First-principles data

Co3Ag3Cu [Cm] by EAM (force field) → lowest optical phonon frequency at Γ (imaginary shown as negative) 62.78 cm⁻¹
Mg4Pt2PdAg [R-3m] by GGA-PBEsol → lowest optical phonon frequency at Γ (imaginary shown as negative) 70.10 cm⁻¹
InAl5SbAs5 [P3m1] by SevenNet-0 (machine-learned potential) → lowest optical phonon frequency at Γ (imaginary shown as negative) 30.84 cm⁻¹
Sc2Pt6B [Fm-3m] by DFT-LDA → lowest optical phonon frequency at Γ (imaginary shown as negative) 77.98 cm⁻¹
Mg2B3 [C2/m] by GGA-PBEsol → lowest optical phonon frequency at Γ (imaginary shown as negative) -94.67 cm⁻¹
NbPd3Ge2 [P63/mmc] by MACE-MPA-0 (machine-learned potential) → lowest optical phonon frequency at Γ (imaginary shown as negative) 46.18 cm⁻¹
AgAuAl2O4 [C2] by MACE-MPA-0+D3(BJ) (machine-learned potential) → lowest optical phonon frequency at Γ (imaginary shown as negative) 63.60 cm⁻¹
KTaN2 [Fd-3m] by PET-MAD-S 1.6+D3(BJ) (machine-learned potential) → lowest optical phonon frequency at Γ (imaginary shown as negative) -178.8 cm⁻¹